DFT results

Task: estimate the HSE06//r²SCAN+rVV10 result for a rearranged form of amorphous Si3N4 with NH2 and NH, after replacing 3.4 NH2 per nm² by F (1.16 nm² cell) (remark: a rebuilt layer, which a real surface needn't reach; one patch of a glass that a learned potential made; the starting surface has a lower form).
Answer: conduction band edge of the slab's upper half on the absolute (vacuum) scale -1.47 eV

Task: estimate the PBEsol ΔSCF on r²SCAN+rVV10 geometries result for a surface O atom (bonded to H and Si, and to W of the adsorbate; donating an H bond to O; 0.1 Å below the adsorbate-free surface's top heavy atom) beside the adsorbed product of the step O-WCl3(OH)* + H2O → O-WCl2(OH)2* + HCl (earlier: WCl5 binds at O-H and loses Cl as HCl, then H2O replaces the grafted group's Cl with OH, releasing HCl) on α-cristobalite SiO2(101) with 4.9 single silanols per nm² (coverage 0.61 per nm²) (remark: its lab check passed, but had no case like this; the product may have lower forms).
Answer: O 1s BE (vs. E_vac of the adsorbate-free surface, one-point calibration to experiment) 539.39 eV and XPS chemical shift of O 1s from the substrate component 1.44 eV

Q: What does DFT-HSE06 give for Si on C's site near the interface of SiO2 on 4H-SiC(1-100) (2.1 Å into the 4H-SiC from interface 2, at a site bonded to 4 Si) (remark: one site in one model; includes a wider rearrangement of the stack; its depth differs with its charge; this method missed its lab check; includes rebonding)?
A: The mass-weighted atomic displacement on charge capture or emission, ΔQ (+2/0) is 25.1 amu^½ Å.

Task: estimate the DD-RSH-CAM result for Au on Al's site in luzonite Ga3AlAs4 in P-43m (an ordered alloy) (remark: spin-orbit coupling matters here, and is left out; less sure for a partly filled d or f shell).
Answer: (2-/1-) CTL above the VBM 0.85 eV and (2-/1-) CTL below the CBM 1.04 eV

Q: What does DFT-r2SCAN give for asymmetric Σ75 boundary between bcc Mo grains with (3 4̄ 0) and (2 1̄1 10) boundary planes, misorientation 52.2°, with an interstitial N atom (site ranked 133 of 147 from the most stable by a learned potential, 0.67 solute atoms per nm²) (remark: not checked against measurements)?
A: The segregation energy vs. lowest-energy bulk site in Mo (E_seg < 0: bound) is -0.04 eV.

Q: What does ωB97X-D3(BJ) give for the transition state of the gas-phase protolysis RuF5 + HBr → RuBrF4 + HF (quartet path)?
A: The absolute frequency of the imaginary mode is 785 cm-1, the sum of Hirshfeld atomic charges Σq over the fragment from reactant 1 is -0.16 e and the total spin population on the atoms of the first reactant is 2.99.

Q: What does r²SCAN+rVV10//rev-vdW-DF2 give for CH3CHNH adsorbed on Pt(111) (remark: the same calculation in rev-vdW-DF2 missed its lab check)?
A: The adsorption energy ΔE_ads (exothermic negative) is -1.85 eV and the E_form (ref. CH₄(g), NH₃(g), H₂(g)) is 1.21 eV.

Q: What does DFT-r2SCAN give for an In atom (bonded to 5 O; to 6 O without the defect; 2.68 Å from the defect) at interstitial H (charge -1; as H on metal; nearest metals In at 1.7 Å, Ga at 2.6 Å, In at 2.7 Å, Ga at 2.8 Å and Zn at 2.8 Å) in amorphous In-Ga-Zn oxide (In:Ga:Zn = 1:4:1) (remark: not checked against measurements; a learned potential made the glass; usually not the lowest form at this charge; without the cell's charged background, about 0.2 eV higher per unit of positive charge; with the core hole its sign may differ)?
A: The initial-state In 1s core-level shift (CLS) from the mean In binding energy in the defect-free film is 0.15 eV and the initial-state In 1s core-level binding energy shift relative to the same atom in the defect-free structure is -0.24 eV.

Q: What does DFT-r2SCAN give for an O atom (of a hydroxyl; neighbours Zn at 2.02 Å (which has 4 O), In at 2.19 Å (6 O), In at 2.25 Å (6 O); H at 1.017 Å; 1.02 Å from the defect) at interstitial H (charge +1; as a hydroxyl; nearest metals Ga at 2.5 Å, In at 2.6 Å, Zn at 2.7 Å, In at 2.8 Å and Ga at 2.8 Å) in amorphous In-Ga-Zn oxide (In:Ga:Zn = 2:3:1) (remark: not checked against measurements; a learned potential made the glass; without the cell's charged background, about 0.2 eV higher per unit of positive charge; with the core hole its sign may differ)?
A: The initial-state O 1s core-level shift (CLS) from the mean O binding energy in the defect-free film is 0.77 eV and the initial-state O 1s core-level binding energy shift relative to the same atom in the defect-free structure is 1.20 eV.

Task: estimate the ωB97M-V//r²SCAN+rVV10 result for the reaction La(dmae)* + 2 Cl* → La vacancy + LaCl2(dmae)(g) (dmae = 2-dimethylaminoethoxide) at a top La atom (originally bonded to 8 Cl) on (101̄0) facet of LaCl₃ (1.96 nm² cell) (remark: not checked against measurements).
Answer: desorption energy of the volatile etch product 5.40 eV

Task: estimate the ωB97X-D3(BJ) result for the gas-phase protolysis Pt(CH3)2(cod) + CH3CH2OH → Pt(CH3CH2O)(CH3)(cod) + CH4 (cod: 1,5-cyclooctadiene).
Answer: ΔSr(T = 298 K, P = 1 bar) -37.2 J/(mol K) and ΔZPE of reaction -1.8 kJ mol⁻¹

Task: estimate the DFT-HSE06 result for a substitutional Y dopant in diamond (C) (charge +2, spin 3/2, about C3v symmetry, nucleus: C with 4 C at 1.51 to 1.57 Å and 1 Y at 2.39 Å, 1.51 Å from the atom with the most spin, mean of 3 alike) (remark: the ground state is unsure).
Answer: isotropic HFCC for ¹³C -4.51 MHz, dipolar ¹³C hyperfine coupling constant T (A∥ = a_iso + 2T) 0.86 MHz, Voronoi spin population of the atom 0.008 electrons, atomic s spin population ρs (PAW sphere) -0.002 electrons and spin-up minus spin-down p occupation in the atom's PAW sphere -0.004 electrons

Task: estimate the r²SCAN+rVV10 on r²SCAN geometries result for an extra Mo atom in amorphous GeS2 (charge +1, Fermi level at mid-gap, mean over cells' lowest sites) (remark: not checked against measurements; a learned potential made the glass; the guest binds to a flaw of the glass in some cells).
Answer: formation energy in the Mo-rich limit (bulk Mo reference) 0.09 eV and solution energy relative to an isolated Mo atom -5.89 eV

Q: What does HSE06 (partly with r²SCAN force constants) + T-matrix and Boltzmann transport give for a Cu-on-Si substitution in 3C-SiC (charge -1, 2 unpaired electrons, no free-carrier scattering) (remark: the same calculation in r2SCAN missed its lab check on dopants that give free carriers; the defect's scattering is probably a little low; leaves out scattering by the defect's spin or reorientation; may not be converged in the phonon mesh; rough, as its electronic state depends on the k-points)?
A: The defect concentration at which κ_latt(300 K) is 10% below its defect-free value is 9.8e+17 cm⁻³ and the defect concentration at which κ_latt(300 K) is 50% below its defect-free value is 2.2e+19 cm⁻³.

Task: estimate the DFT-r2SCAN result for an O atom (bonded to 3 Ga; 3.42 Å from the defect) at an O vacancy (charge +2; the missing O was bonded to 3 Ga; nearest metals Ga at 2.3 Å, Ga at 2.3 Å, Ga at 2.5 Å, Ga at 3.1 Å and Ga at 3.1 Å) in Ga₂O₃ in the amorphous phase (remark: not checked against measurements; a learned potential made the glass; without the cell's charged background, about 0.2 eV higher per unit of positive charge; with the core hole its sign may differ).
Answer: initial-state O 1s core-level shift (CLS) from the mean O binding energy in the defect-free film 0.31 eV and initial-state O 1s core-level binding energy shift relative to the same atom in the defect-free structure 0.69 eV

Q: What does HISS + one-dimensional multiphonon theory with HSE06 coupling give for an Al-on-Zr substitution in ordered Hf₀.₅Zr₀.₅O₂ in Pc, no. 7 (net spin 1 μB at charge 0 and 0 μB at charge -1) (remark: the same atoms are lower as another defect; the host also self-traps holes; near or past the s-wave limit, so it only shows fast capture; such values missed their lab check badly, and real capture can be far faster)?
A: The hole capture cross-section σp at 300 K via direct multiphonon emission, defect charge q = -1 before capture is 2.6e-13 cm².

Q: What does RPBE give for carbon at a Σ5 (001) twist grain boundary in face-centered cubic iridium (1.35 solute atoms per nm²) (remark: the same calculation in r2SCAN missed its lab check)?
A: The ΔE_seg of the lowest-energy segregation site vs. the most stable bulk Ir site (negative = favourable) is -1.03 eV.

Task: estimate the DFT-r2SCAN result for crystalline InAlP₂ (P-4m2) with 6.8×10²⁰ cm⁻³ of Zn impurities at 6.25% In-site occupancy (ordered alloy, periodic array of neutral dopants, at the undoped r2SCAN lattice, no spin-orbit coupling) (remark: the same calculation in HSE06 missed its lab check).
Answer: optical m* for p-type carriers 0.670 mₑ and bare free-carrier plasmon energy 1.18 eV

Q: What does r²SCAN+rVV10 on rev-vdW-DF2 geometries give for an ordered monolayer of the alkyne C8H6 (R-C≡CH → RCC* + ½ H2, R = phenyl) on bare TiN(100) (3.2 molecules per nm², 2 per cell) (remark: not checked against measurements)?
A: The energy of reaction per attached molecule starting from the unfunctionalised substrate and the gas (negative if downhill) is -0.89 eV and the work function of the bare surface is 2.79 eV.

Task: estimate the r²SCAN ΔSCF result for a Ga atom (neighbours O at 1.85, 1.87 and 1.88 Å; H at 1.64 Å; nearest metal Zn at 3.07 Å; 1.64 Å from the defect) at an O vacancy holding one H (charge +1; as H on metal; the missing O was bonded to 1 Ga and 3 Zn; nearest metals Ga at 1.8 Å, Zn at 2.0 Å, Zn at 2.3 Å, Zn at 2.8 Å and Ga at 3.4 Å) in In-Ga-Zn oxide (amorphous, 1:3:6 metal atomic ratio) (remark: not checked against measurements; a learned potential made the glass; without the cell's charged background, about 0.2 eV higher per unit of positive charge).
Answer: ΔEB(Ga 2p) with respect to the pristine-film Ga average 0.23 eV

Task: estimate the HISS result for a silicon vacancy (V_Si) in the vicinity of the Si(001)-HfO₂ interface (3.1 Å into the Si from interface 1, the upper (001) face of Si against HfO2) (remark: one site in one model; a metastable level in HSE06; the same calculation in HSE06 missed its lab check).
Answer: defect level (-1/-2) above EV of silicon 1.34 eV

Task: estimate the HISS result for an O vacancy near the interface of orthorhombic Hf₀.₅Zr₀.₅O₂(100) on amorphous SiO₂ (5.7 Å into the amorphous SiO2 from interface 1) (remark: one site in one model; a metastable level in HSE06; includes a wider rearrangement of the stack; the same calculation in HSE06 missed its lab check).
Answer: trap energy above the o-Hf₀.₅Zr₀.₅O₂ valence band maximum, +2/+1 transition 3.97 eV and trap energy above the o-Hf₀.₅Zr₀.₅O₂ valence band maximum, +1/0 transition 3.64 eV

Task: estimate the DFT-HSE06 result for a Ca-on-Al substitution complexed with H in an interstitial position in alpha-Al₂O₃ in R3̄c, no. 167 (in its lowest form at each charge) (remark: the supercell may bias an open shell's anisotropy; not checked against measurements).
Answer: min eig(Pij), elastic dipole tensor, q = +1, EF − E_VBM = 0 (positive for expansion) 17.0 eV, elastic dipole tensor, middle principal component, q = +1, EF at VBM, positive if the defect expands the lattice 23.8 eV and maximum eigenvalue of the elastic dipole tensor Pij for q = +1 and EF = E_VBM (positive = expansive) 28.6 eV

Q: What does r²SCAN on HSE06 geometries give for interstitial H next to interstitial H in ZrSiO4 in I41/amd (charge +1, spin 1/2, about C1 symmetry, nucleus: O with 1 Si at 1.61 Å and 2 Zr at 2.16 to 2.21 Å, 2.16 Å from the atom with the most spin) (remark: this charge is never the stable one; in a test radical the isotropic part was over 25% off the all-electron value)?
A: The isotropic hyperfine interaction with the oxygen-17 nucleus is -2.21 MHz and the anisotropic part b of the ¹⁷O hyperfine interaction (A∥ = a_iso + 2b) is -1.77 MHz.

Q: What does DFT-r2SCAN give for Gd-doped polar orthorhombic HfO₂ (Pca2₁) with Gd on 12.5% of cation sites and charge-compensating vacancies on 3.12% of O sites ((111) film at 0% biaxial strain, one quasi-random Hf28Gd4O62 cell, uniform polarization reversal with oxygen crossing the cation planes, through Pbcm) (remark: the same calculation in r2SCAN+rVV10 missed its lab check; real films switch at far lower fields)?
A: The homogeneous-switching coercive field from the path's steepest slope, forward is 23.6 MV/cm and the intrinsic coercive field from the maximum slope of the switching path, backward is 30.6 MV/cm.

Task: estimate the DFT-r2SCAN result for Hf₀.₇₅Zr₀.₂₅O₂ + 6.25 at.% Ca (cation basis), orthorhombic Pbca, antipolar, with 3.12% of O sites empty to balance the dopant charge (stress-free, one quasi-random Hf23Zr7Ca2O62 cell) (remark: not checked against measurements).
Answer: energy relative to the polar orthorhombic Pca2_1 phase -19.8 meV per formula unit

Task: estimate the PBE0-D3(BJ) on r²SCAN+rVV10 geometries result for the reaction Mg-O + NH3 → Mg-NH2 + H-O of one molecule with one Mg-O bond in amorphous MgSiO3 (at one 2.19 Å bond picked as typical, with the attacked Mg bonded to 6 O, and the leaving O to 1 Si and 3 Mg at angles of 90°, 90° and 99° to the bond) (remark: barely checked against measurements; a learned potential made the glass; other bonds change too; probably about 0.2 eV too low, to judge by coupled cluster on molecules; the search is unsure in glasses with a metal; includes the molecule's move from another atom, where it may react more easily; leaves out any barrier to the bond's final parting; a higher saddle may lie on the way).
Answer: activation energy Ea from the lowest-energy pre-reaction state at the bond 2.97 eV

Q: What does rev-vdW-DF2 give for the reaction CH2CCH* → CH2C* + CH* on Al-terminated Ni2Al3(10-11) (remark: not checked against measurements)?
A: The reaction energy at infinite separation of the adsorbed species is -0.76 eV.

Task: estimate the DFT-HSE06 result for a Sc-on-Zr substitution in monoclinic ZrO₂ in P2₁/c, no. 14 (charge +1, spin 1, about C1 symmetry, nucleus: Zr with 7 O at 2.06 to 2.25 Å, 2.19 Å from the atom with the most spin) (remark: a lower, rearranged state exists).
Answer: quadrupole interaction constant eQV_zz/h for zirconium-91 -26.0 MHz, asymmetry parameter η 0.17, Voronoi spin population of the atom -0.012 electrons, atomic s spin population ρs (PAW sphere) -0.003 electrons, spin-up minus spin-down p occupation in the atom's PAW sphere -0.001 electrons and atomic d spin population ρd (PAW sphere) -0.009 electrons

Q: What does DFT-r2SCAN give for an O atom (bonded to 1 In and 3 Zn; 3.66 Å from the defect) at interstitial H (charge +1; as a hydroxyl; nearest metals Zn at 2.2 Å, In at 2.5 Å, In at 2.7 Å, Zn at 2.8 Å and Zn at 2.9 Å) in amorphous In-Zn oxide (In:Zn = 1:2) (remark: not checked against measurements; a learned potential made the glass; without the cell's charged background, about 0.2 eV higher per unit of positive charge; with the core hole its sign may differ)?
A: The initial-state O 1s core-level shift (CLS) from the mean O binding energy in the defect-free film is 0.36 eV and the initial-state O 1s core-level binding energy shift relative to the same atom in the defect-free structure is 0.16 eV.

Q: What does ωB97M-V/SMD//B3LYP-D4 with no outer waters give for the monocation [Au(C₃H₄N₂)₂]⁺ in water solution (linear, singlet, ligand bound by 2 ring N, protonated at ring N ×2; ligand, in any protonation state: imidazole)?
A: The intrinsic atomic orbital partial charge on gold is 0.48 e, the mean intrinsic atomic orbital charge per imidazole ligand is 0.26 e and the IAO charge on the most positive H is 0.380 e.

Task: estimate the PBEsol (partly with r²SCAN force constants) + T-matrix and Boltzmann transport result for a Ca-on-In substitution in ZnInGaO₄ in R3m, no. 160 (ordered model, charge -1, no free-carrier scattering, 1e20 defects/cm³) (remark: the same calculation in r2SCAN missed its lab check on dopants that give free carriers; the defect's scattering is probably a little low; the real, disordered material conducts heat much less well).
Answer: lattice thermal conductivity along the c axis at 300 K 15.9 W/m·K